Calculated properties

Task: estimate the LAK on r²SCAN geometries result for an In atom (bonded to 5 O; 3.64 Å from the defect) at an O vacancy (charge +2; the missing O was bonded to 3 In and 1 Ga; nearest metals In at 2.0 Å, In at 2.1 Å, Ga at 2.3 Å, In at 2.5 Å and Ga at 3.3 Å) in amorphous ternary oxide containing indium and gallium in a mole ratio of 1 to 1 (remark: such values missed their lab check, which had only other elements; a learned potential made the glass).
Answer: ¹¹⁵In NQCC (C_Q) -171 MHz

Q: What does DFT (r2SCAN) give for an In atom (bonded to 6 O; 3.93 Å from the defect) at an O vacancy holding one H (charge -1; as H on metal; the missing O was bonded to 2 In and 2 Zn; nearest metals Zn at 2.0 Å, In at 2.0 Å, Zn at 2.2 Å, In at 2.4 Å and Zn at 3.1 Å) in amorphous In-Ga-Zn-O (In:Ga:Zn = 5:1:6) (remark: such values missed their lab check, which had only other elements; a learned potential made the glass; it may ionize in a larger cell; metals trap two of the electrons, and in HSE06 such forms are almost never as stable as charge +1)?
A: The ¹¹⁵In NQCC (C_Q) is 250 MHz and the η (EFG) is 0.54.

Task: estimate the DFT (r2SCAN) result for an In atom (bonded to 5 O; 3.41 Å from the defect) at interstitial H (charge -1; as a hydroxyl; nearest metals Ga at 2.3 Å, Ga at 2.6 Å, Zn at 2.6 Å, Ga at 2.7 Å and In at 2.9 Å) in amorphous In-Ga-Zn-O (In:Ga:Zn = 3:2:1) (remark: such values missed their lab check, which had only other elements; a learned potential made the glass; it may ionize in a larger cell; metals trap two of the electrons, and in HSE06 such forms are almost never as stable as charge +1).
Answer: ¹¹⁵In NQCC (C_Q) 206 MHz and η (EFG) 0.75

Q: What does DFT (r2SCAN) give for an In atom (bonded to 5 O at 2.05 to 2.25 Å) in amorphous ternary oxide containing indium and zinc in a mole ratio of 2 to 1 (quenched, defect-free, sample ID 7) (remark: such values missed their lab check, which had only other elements; a learned potential made the glass)?
A: The ¹¹⁵In NQCC (C_Q) is -198 MHz and the η (EFG) is 0.49.

Q: What does LAK on r²SCAN geometries give for an In atom (neighbours O at 2.13, 2.16, 2.17 and 2.28 Å; H at 1.75 Å; nearest metal Ga at 3.16 Å; 1.75 Å from the defect) at two interstitial H from a split H2 (charge 0; as one H on metal and a hydroxyl; the metals nearest to either H are In at 1.7 Å, Zn at 2.5 Å, Ga at 2.6 Å, In at 2.6 Å and Ga at 3.0 Å) in amorphous In-Ga-Zn oxide (In:Ga:Zn = 2:1:1) (remark: such values missed their lab check, which had only other elements; a learned potential made the glass; the structure isn't a minimum in HSE06)?
A: The ¹¹⁵In NQCC (C_Q) is -317 MHz and the η (EFG) is 0.69.

Q: What does DFT (r2SCAN) give for an In atom (bonded to 5 O at 2.05 to 2.38 Å) in amorphous In-Ga-Zn-O (In:Ga:Zn = 5:1:3) (quenched, defect-free, sample ID 5) (remark: such values missed their lab check, which had only other elements; a learned potential made the glass; the sign means little, as η is near 1)?
A: The ¹¹⁵In NQCC (C_Q) is -248 MHz and the η (EFG) is 0.99.

Q: What does LAK on r²SCAN geometries give for an In atom (neighbours O at 2.15, 2.18, 2.21, 2.23, 2.24 and 2.29 Å; nearest metal Zn at 3.14 Å; 2.35 Å from the defect) at interstitial H (charge +1; as a hydroxyl; nearest metals In at 2.4 Å, Zn at 2.5 Å, Zn at 2.6 Å, In at 2.6 Å and In at 2.6 Å) in amorphous In-Ga-Zn-O (In:Ga:Zn = 3:1:1) (remark: such values missed their lab check, which had only other elements; a learned potential made the glass)?
A: The ¹¹⁵In NQCC (C_Q) is 178 MHz and the η (EFG) is 0.14.

Q: What does HSE06 on r²SCAN geometries give for an In atom (bonded to 6 O; 3.77 Å from the defect) at an O vacancy holding one H (charge +1; as H on metal; the missing O was bonded to 1 In and 2 Ga; nearest metals Ga at 1.9 Å, Ga at 2.1 Å, In at 2.2 Å, Ga at 3.6 Å and Ga at 3.6 Å) in amorphous ternary oxide containing indium and gallium in a mole ratio of 1 to 5 (remark: such values missed their lab check, which had only other elements; a learned potential made the glass)?
A: The ¹¹⁵In NQCC (C_Q) is 357 MHz.

Q: What does LAK on r²SCAN geometries give for an In atom (bonded to 5 O; to 6 O without the defect; 3.58 Å from the defect) at an O vacancy (charge 0; the missing O was bonded to 2 In and 1 Ga; nearest metals In at 1.7 Å, In at 1.9 Å, Ga at 2.0 Å, In at 3.6 Å and In at 3.8 Å) in amorphous ternary oxide containing indium and gallium in a mole ratio of 2 to 1 (remark: such values missed their lab check, which had only other elements; a learned potential made the glass)?
A: The ¹¹⁵In NQCC (C_Q) is 360 MHz.

Task: estimate the HSE06 on r²SCAN geometries result for an In atom (bonded to 5 O; 2.83 Å from the defect) at an O vacancy (charge +2; the missing O was bonded to 3 In; nearest metals In at 2.1 Å, In at 2.2 Å, In at 2.4 Å, In at 2.8 Å and In at 3.3 Å) in amorphous In2O3 (remark: such values missed their lab check, which had only other elements; a learned potential made the glass).
Answer: ¹¹⁵In NQCC (C_Q) -174 MHz

Q: What does DFT (r2SCAN) give for an In atom (bonded to 6 O; 3.59 Å from the defect) at an O vacancy (charge 0; the missing O was bonded to 4 Zn; nearest metals Zn at 1.7 Å, Zn at 1.7 Å, Zn at 1.8 Å, Zn at 2.4 Å and Zn at 3.2 Å) in amorphous ternary oxide containing indium and zinc in a mole ratio of 1 to 5 (remark: such values missed their lab check, which had only other elements; a learned potential made the glass; the sign means little, as η is near 1)?
A: The ¹¹⁵In NQCC (C_Q) is 192 MHz and the η (EFG) is 0.96.

Task: estimate the LAK on r²SCAN geometries result for an In atom (bonded to 6 O; 3.90 Å from the defect) at interstitial H (charge -1; as H on metal; nearest metals In at 1.8 Å, In at 1.9 Å, Zn at 2.2 Å, Zn at 3.5 Å and In at 3.5 Å) in amorphous ternary oxide containing indium and zinc in a mole ratio of 5 to 1 (remark: such values missed their lab check, which had only other elements; a learned potential made the glass; usually not the lowest form at this charge).
Answer: ¹¹⁵In NQCC (C_Q) 304 MHz

Task: estimate the HSE06 on r²SCAN geometries result for an In atom (bonded to 5 O; 2.63 Å from the defect) at interstitial H (charge +1; as a hydroxyl; nearest metals Zn at 2.5 Å, In at 2.6 Å, In at 2.6 Å, In at 2.7 Å and In at 3.1 Å) in amorphous ternary oxide containing indium and zinc in a mole ratio of 1 to 1 (remark: such values missed their lab check, which had only other elements; a learned potential made the glass; includes a lasting rearrangement of the glass).
Answer: ¹¹⁵In NQCC (C_Q) 311 MHz

Q: What does DFT (r2SCAN) give for an In atom (bonded to 5 O at 2.10 to 2.32 Å) in amorphous In-Ga-Zn oxide (In:Ga:Zn = 10:1:1) (defect-free, quenched sample 5) (remark: such values missed their lab check, which had only other elements; a learned potential made the glass)?
A: The ¹¹⁵In NQCC (C_Q) is 71 MHz and the η (EFG) is 0.31.

Q: What does HSE06 on r²SCAN geometries give for an In atom (bonded to 5 O; 3.30 Å from the defect) at an O vacancy with one H 2.2 Å away (charge -1; as H on metal; the missing O was bonded to 2 In and 1 Ga; the metals nearest to the vacant site are In at 1.4 Å, In at 1.9 Å, Ga at 2.9 Å, Zn at 3.0 Å and Ga at 3.1 Å) in amorphous InGaZnO4 of low density (5.53 g/cm³) (remark: such values missed their lab check, which had only other elements; a learned potential made the glass; it may ionize in a larger cell; metals trap two of the electrons, and in HSE06 such forms are almost never as stable as charge +1; the sign means little, as η is near 1)?
A: The ¹¹⁵In NQCC (C_Q) is 111 MHz.

Task: estimate the HSE06 on r²SCAN geometries result for an In atom (bonded to 6 O at 2.12 to 2.53 Å) in amorphous ternary oxide containing indium and zinc in a mole ratio of 1 to 2 (quenched, defect-free, sample ID 3) (remark: such values missed their lab check, which had only other elements; a learned potential made the glass).
Answer: ¹¹⁵In NQCC (C_Q) 167 MHz

Q: What does LAK on r²SCAN geometries give for an In atom (bonded to 6 O; 2.89 Å from the defect) at interstitial H (charge -1; as H on metal; nearest metals In at 1.9 Å, In at 2.0 Å, In at 2.7 Å, In at 2.9 Å and In at 3.5 Å) in amorphous In-Ga-Zn-O (In:Ga:Zn = 4:1:1) (remark: such values missed their lab check, which had only other elements; a learned potential made the glass; usually not the lowest form at this charge)?
A: The ¹¹⁵In NQCC (C_Q) is -214 MHz.

Q: What does HSE06 on r²SCAN geometries give for an In atom (bonded to 6 O; 2.63 Å from the defect) at interstitial H (charge +1; as a hydroxyl; nearest metals Ga at 2.4 Å, In at 2.6 Å, In at 2.7 Å, In at 3.4 Å and In at 3.6 Å) in amorphous ternary oxide containing indium and gallium in a mole ratio of 3 to 1 (remark: such values missed their lab check, which had only other elements; a learned potential made the glass; the sign means little, as η is near 1)?
A: The ¹¹⁵In NQCC (C_Q) is 244 MHz.

Q: What does LAK on r²SCAN geometries give for an In atom (bonded to 5 O; 3.04 Å from the defect) at interstitial H (charge -1; as a hydroxyl; nearest metals Zn at 2.4 Å, In at 2.5 Å, Zn at 2.6 Å, Zn at 3.0 Å and In at 3.0 Å) in amorphous In-Ga-Zn-O (In:Ga:Zn = 2:1:2) (remark: such values missed their lab check, which had only other elements; a learned potential made the glass; it may ionize in a larger cell; metals trap two of the electrons, and in HSE06 such forms are almost never as stable as charge +1; includes a lasting rearrangement of the glass)?
A: The ¹¹⁵In NQCC (C_Q) is 190 MHz.

Q: What does DFT (r2SCAN) give for an In atom (bonded to 4 O and 1 H; to 5 O without the defect; 2.12 Å from the defect) at an O vacancy with two H 3.5 and 4.1 Å away (charge 0; as two H on metals; the missing O was bonded to 1 In and 2 Ga; the metals nearest to the vacant site are Ga at 2.0 Å, In at 2.0 Å, Ga at 2.3 Å, In at 3.0 Å and In at 3.5 Å) in amorphous ternary oxide containing indium and gallium in a mole ratio of 1 to 2 (remark: such values missed their lab check, which had only other elements; a learned potential made the glass; the sign means little, as η is near 1)?
A: The ¹¹⁵In NQCC (C_Q) is -231 MHz and the η (EFG) is 1.

Q: What does LAK on r²SCAN geometries give for an In atom (bonded to 6 O; 3.90 Å from the defect) at interstitial H (charge -1; as H on metal; nearest metals Zn at 1.6 Å, Zn at 1.7 Å, Ga at 3.0 Å, Ga at 3.1 Å and Zn at 3.6 Å) in amorphous In-Ga-Zn-O (In:Ga:Zn = 1:1:4) (remark: such values missed their lab check, which had only other elements; a learned potential made the glass; usually not the lowest form at this charge; the sign means little, as η is near 1)?
A: The ¹¹⁵In NQCC (C_Q) is -224 MHz.

Task: estimate the HSE06 on r²SCAN geometries result for an In atom (bonded to 5 O; to 6 O without the defect; 2.33 Å from the defect) at an O vacancy (charge +2; the missing O was bonded to 2 In and 1 Ga; nearest metals In at 2.3 Å, In at 2.3 Å, Ga at 3.2 Å, Ga at 3.3 Å and Ga at 3.3 Å) in amorphous In-Ga-Zn-O (In:Ga:Zn = 1:1:2) (remark: such values missed their lab check, which had only other elements; a learned potential made the glass; includes a lasting rearrangement of the glass).
Answer: ¹¹⁵In NQCC (C_Q) 307 MHz

Q: What does DFT (r2SCAN) give for an In atom (with a share of the trapped electrons; neighbours O at 2.21, 2.25, 2.30, 2.31 and 2.32 Å; nearest metal Ga at 2.75 Å; 1.69 Å from the defect) at an O vacancy with one H 2.3 Å away (charge -1; as H on metal; the missing O was bonded to 1 In, 2 Ga and 1 Zn; the metals nearest to the vacant site are Ga at 1.6 Å, In at 1.7 Å, Ga at 2.5 Å, Zn at 2.6 Å and In at 3.7 Å) in amorphous In-Ga-Zn-O (In:Ga:Zn = 1:2:1) (remark: such values missed their lab check, which had only other elements; a learned potential made the glass; metals trap two of the electrons, and in HSE06 such forms are almost never as stable as charge +1)?
A: The ¹¹⁵In NQCC (C_Q) is -180 MHz and the η (EFG) is 0.35.

Task: estimate the HSE06 on r²SCAN geometries result for an In atom (bonded to 4 O; to 5 O without the defect; 2.72 Å from the defect) at an O vacancy (charge 0; the missing O was bonded to 2 In and 2 Ga; nearest metals Ga at 1.7 Å, In at 1.9 Å, Ga at 2.6 Å, In at 2.7 Å and Ga at 3.6 Å) in amorphous In-Ga-Zn-O (In:Ga:Zn = 2:3:1) (remark: such values missed their lab check, which had only other elements; a learned potential made the glass).
Answer: ¹¹⁵In NQCC (C_Q) 292 MHz